Simulation summary

PBEsol on HSE06 geometries run on monoclinic HfO2, F_O-Ti_Hf complex, 0 charge state, spin-1/2, at the O site with 3 Hf neighbors at an average distance of 2.08 Å, near-C1 symmetry finished: total net spin on fluorine atoms = 0.02 electrons, total net spin on hafnium atoms = 0.04 electrons, total net spin on oxygen atoms = 0.08 electrons, total net spin on titanium atoms = 0.85 electrons
r2SCAN molecular dynamics run on clean β-Ga2O3 (010) surface after reconstruction, recoil ejection of Ga from the surface, single recoil event of 14.6 eV, Ga knocked outward at 0° to the surface normal, starting 0.29 Å below the highest atom, 4 Ga-O bonds to the substrate, 1.37 nm² supercell at 0 K finished: restoring force on Ga at 78.19 fs = 1.41 eV/Å, restoring force on Ga at 91.75 fs = 1.01 eV/Å, restoring force on Ga at 109.16 fs = 0.69 eV/Å
optB88-vdW//rev-vdW-DF2 run on reaction ZrBr4(g) + 4 SiH2I2(g) → ZrSi2(s) + 2 SiBr2(g) + 4 H2(g) + 8 I(g) (remark: this method missed its lab check, putting depositions too far uphill) finished: reaction energy without zero-point or thermal corrections = 17.25 eV, ΔrG at 200 °C, pi = 1 bar for every gas = 12.59 eV, ΔrG at 300 °C, pi = 1 bar for every gas = 11.65 eV, ΔrG at 400 °C, pi = 1 bar for every gas = 10.71 eV
r2SCAN+rVV10 run on freestanding Hf0.5Zr0.5O2 membrane with (100) faces and 8 cation layers, derived from the tetragonal P42/nmc polymorph, indexed with a = 3.6 Å, b = 3.6 Å, c = 5.2 Å, alternating Hf/Zr layers, coverage of 3 HF per 37 Å² surface cell on each side (remark: not checked against measurements; it may have no barrier to the lower form; sensitive to the arrangement of H; only metastable; the k-mesh can miss a band edge) finished: electron affinity Eea of the termination with the higher vacuum energy, using the bulk conduction band edge = 3.08 eV, bulk-referenced electron affinity (lower-vacuum-level side) = 2.57 eV